Calculated properties

crystal & symmetry & system & method & remark & relative energy vs. Imm2 ordering [meV/atom] \\
\hline
triclinic GeSc2Se2Te2 & No. 1 & - & PBE & doubtful: it includes the strain energy of another functional's geometry & 31.90 \\
monoclinic Ga3PAs2 & No. 9 & - & WC & doubtful: it includes the strain energy of another functional's geometry & 4.611 \\
monoclinic Al3P2As & No. 8 & - & RPBE & doubtful: it includes the strain energy of another functional's geometry & 1.915 \\
NaLaZr2O6 & Pmma & Pmma order with 67% unlike pairs & LAK & doubtful: it includes the strain energy of another functional's geometry & -8.340 \\